Calculated properties

formula  space group  method  remark  theoretical Eg [eV]
NiIr3Si2  Pmc2_1  DFT-r2SCAN  -  0.00
Rb3AgF6  P2_1/c  DFT-HSE06  -  3.08
KMnScTe3  Cmcm  DFT-HSE06  -  1.85
Li3Y2ScS6  C2/m  DFT-HSE06  -  2.79
C9H8AgN5O3S2  P2_1  DFT-HSE06  -  3.92
Pr2NiCoO6  R-3  DFT-HSE06  4f levels left out  1.33
Fr2LiH3  Cmcm  DFT-HSE06  -  3.72
Co6Ge2C  P4/mmm  DFT-HSE06  -  0.00